We ran DFT-PBEsol on Sc3Pd2Ni (P4/mmm) and found that its average DOS within approximately ±0.4 eV of the Fermi level is 0.699 states/eV per atom.
When the (110) surface of RbLiO (Pnma) (9.2 Å film) is calculated with WC, the ionization energy is 1.87 eV.